Compound & Space group & System & Functional & Remark & Result \\
\hline
Zr$_{5}$GeSb$_{3}$ & P6$_{3}$/mcm, no. 193 & - & HSE06 hybrid DFT & - & electronic DOS in a window of about ±0.4 eV centered on the Fermi energy 0.384 states/eV per atom \\
TiVO$_{3}$ & P1, no. 1 & Hf replacing Ti (site 3 of 4), site fraction 1/8 & WC & not the ground state & electronic DOS in a window of about ±0.4 eV centered on the Fermi energy 0.542 states/eV per atom; DOS spin polarization near E$_{F}$ 22.00 %; net spin magnetic moment per cell 14.13 Bohr magnetons; maximum local spin moment 1.957 Bohr magnetons \\
TiAl$_{3}$N$_{4}$ & I4/mmm, no. 139 & neutral Al on the Ti site, supercell of 40 atoms & DFT (PBEsol) & - & electronic DOS in a window of about ±0.4 eV centered on the Fermi energy 0.231 states/eV per atom \\
Fe$_{11}$Ge$_{5}$ & Pm-3m, no. 221 & neutral Fe on the Ge site (site 2 of 3), supercell of 32 atoms & r2SCAN-L & - & electronic DOS in a window of about ±0.4 eV centered on the Fermi energy 0.948 states/eV per atom; DOS spin polarization near E$_{F}$ -42.55 %; net spin magnetic moment per cell 47.69 Bohr magnetons; maximum local spin moment 2.781 Bohr magnetons \\
Ti$_{4}$ZnGeC$_{2}$ & P-6m2, no. 187 & - & HSE06 hybrid DFT & - & electronic DOS in a window of about ±0.4 eV centered on the Fermi energy 0.332 states/eV per atom \\
W2B & I4/mcm & Zn substituting for W, 1 in 16 & HSEsol & - & electronic DOS in a window of about ±0.4 eV centered on the Fermi energy 0.373 states/eV per atom \\
HfZrNb2N4 & P3m1 & W substituting for Nb (site 1 of 2), 1 in 8 & mBEEF & - & electronic DOS in a window of about ±0.4 eV centered on the Fermi energy 0.253 states/eV per atom \\
Ca$_{2}$AgIn$_{5}$ & I4/mmm, no. 139 & neutral vacant In site (next to 4 Ca and 8 In), supercell of 32 atoms & HSE06 hybrid DFT & - & electronic DOS in a window of about ±0.4 eV centered on the Fermi energy 0.421 states/eV per atom \\